Calculations on neutral H at an interstitial site (H_i) in Cr1 Mo3 N4 (P-6m2) (32 atoms per supercell, pure elements as reference) with PBE (remark: doubtful: it includes the strain energy of another functional's geometry) yield a formation energy of 1.68 eV.